Calculated properties

The initial uptake of (benzene)(1,3-cyclohexadiene)ruthenium after the inhibitor aniline (100 Pa; a full layer wherever it stays) on bare (100) face of TiN vs. amorphous SiO2 with 4.1 OH per nm² (precursor at 10 Pa) was studied in transition-state theory on rev-vdW-DF2//r²SCAN+rVV10 (no better than guessing on published processes) (remark: this method missed its lab check on sticking probabilities; first steps on ideal surfaces, not a film's selectivity; one patch of a glass that a learned potential made; the limits are for a further step that takes 1 s or no time; the slab has a lower form; this approach missed its lab check on selectivity; uptake on SiO2 may be too low; uptake on TiN(100) may be too low), where its lower limit of log10 of the uptake rate on TiN(100) over that on SiO2 (150 °C) equals -63.9, its lower limit of log10 of the uptake rate on TiN(100) over that on SiO2 (250 °C) equals -51.6, its lower limit of log10 of the uptake rate on TiN(100) over that on SiO2 (350 °C) equals -43.2, its upper limit of log10 of the uptake rate on TiN(100) over that on SiO2 (150 °C) equals -60.6, its upper limit of log10 of the uptake rate on TiN(100) over that on SiO2 (250 °C) equals -46.3 and its upper limit of log10 of the uptake rate on TiN(100) over that on SiO2 (350 °C) equals -36.5.